Sn4S6TeSe (Cm, monoclinic) was studied in optPBE-vdW, where its E_form equals -0.41 eV atom⁻¹.
Within DFT-PBEsol, AgAsO3 (R-3) is found to have an E_form of -0.94 eV atom⁻¹.
BaSrCu2As2 (P-3m1) was studied in DFT-HSE06, where its E_form equals -0.93 eV atom⁻¹.
LaInC (P4/nmm, tetragonal) was studied in r2SCAN+rVV10, where its E_form equals 0.30 eV atom⁻¹.
LiSO3F (lithium fluorosulfonate) (C2/m, monoclinic) was studied in rev-vdW-DF2 (remark: doubtful: it includes the strain energy of another functional's geometry), where its E_form equals -1.91 eV atom⁻¹.
Within r2SCAN+D3(BJ), Ag4CaP2 (R-3m, rhombohedral) is found to have an E_form of -0.32 eV atom⁻¹.
LiIrS2 (P-3m1, trigonal) was studied in RPA@r2SCAN, where its E_form equals -0.91 eV atom⁻¹.
SnGe5Si2 (Cmm2, orthorhombic) was studied in DFT-r2SCAN, where its E_form equals 0.06 eV atom⁻¹.
Within DFT-PBEsol, PtCu5 (P-62m, hexagonal) is found to have an E_form of -0.07 eV atom⁻¹.
clinopyroxene magnesium metagermanate (C2/c, monoclinic) was studied in r2SCAN+D3(BJ) (remark: doubtful: it includes the strain energy of another functional's geometry), where its E_form equals -2.39 eV atom⁻¹. Experiment gives MgGeO3 (phase not stated) a formation enthalpy of -1208.3 kJ/mol (298 K).
Within RPA@r2SCAN, YPt3B2 (P6/mmm) is found to have an E_form of -0.58 eV atom⁻¹.
Within DFT-r2SCAN, Cu2HgGeTeS2Se (Cm) is found to have an E_form of -0.28 eV atom⁻¹.
Within DFT (LDA), BaSr3Co2Pd2N2 (Fmmm, orthorhombic) (remark: doubtful: it includes the strain energy of another functional's geometry) is found to have an E_form of -0.60 eV atom⁻¹.
ZnGa2SiAs2P2 (Fmm2, orthorhombic) was studied in RPA@r2SCAN, where its E_form equals -0.40 eV atom⁻¹.
Within revTPSS, Ir2GaAl (P4/mmm) is found to have an E_form of -0.71 eV atom⁻¹.
ZnIn2SnP4 (I-42m) was studied in MACE-MPA-0 (machine-learned potential), where its E_form equals -0.21 eV atom⁻¹.